| compound | space group | functional | shear modulus [GPa] | Young's modulus [GPa] |
|---|---|---|---|---|
| magnesium iridium technetium oxide (Mg2IrTcO6) | R3, No. 146 | r2SCAN | 87 | 228 |
| YSb2O4Cl | P42_12, No. 90 | r2SCAN | 33 | 83 |
| SrMn(CO3)2 | P6_3/m, No. 176 | r²SCAN+U | 24 | 65 |
| Na-La-Sn compound NaLaSn | F-43m, No. 216 | r2SCAN | 16 | 41 |